Calculations on a T-phase (P42/nmc) Hf0.5Zr0.5O2 (100) film with 8 layers of metal ions and vacuum on both sides (indexed using lattice parameters 3.6, 3.6 and 5.2 Å, Hf planes alternating with Zr planes, 1 exchange(s) of type O → 2 F per 37 Å² on each of the two surfaces) with r2SCAN+rVV10 (remark: not checked against measurements; the bare film is only metastable; it may have no barrier to the lower form; only metastable) yield an E_sub per substitution of 2 F for one O on the pristine slab, using HF and producing H2O (negative when energetically favoured) of -3.239 eV and a shift in bulk-based ionization potential from the bare-slab value (averaged over both surfaces) of 1.14 eV. With r2SCAN on r2SCAN+rVV10 geometries, we obtain for a T-phase (P42/nmc) HfO2 (101) film with 5 layers of metal ions and vacuum on both sides (planes indexed using lattice constants 3.6, 3.6, 5.2 Å, after adsorption of 5 H2O on each face of the 45 Å² cell) (remark: the same calculation in r2SCAN+rVV10 missed its lab check; the bare film is only metastable; it may have no barrier to the lower form; only metastable) a ΔE_ads per H2O vs. the bare slab (exothermic if negative) of -1.052 eV. Calculations on a T-phase (P42/nmc) ZrO2 (110) film with 6 layers of metal ions and vacuum on both sides (indexed with a = 3.6 Å, b = 3.6 Å, c = 5.2 Å, 2 × (O → 2 F) per 26 Å² surface cell on each side) with r2SCAN+rVV10 (remark: not checked against measurements; the bare film is only metastable; it may have no barrier to the lower form; only metastable) yield an E_sub per substitution of 2 F for one O on the pristine slab, using HF and producing H2O (negative when energetically favoured) of -2.855 eV and a shift in bulk-based ionization potential from the bare-slab value (averaged over both surfaces) of 0.15 eV.